Calculations on Ti2ZrScP2 (space group I4mm, No. 107) with AM05 yield a density of states within about 0.4 eV of the Fermi level of 0.746 states/eV per atom.
Calculations on a (001)-oriented In2Ag2Au3 surface (space group C2/m, No. 12) (13.2 Å film) with r²SCAN yield a work function of 4.02 eV.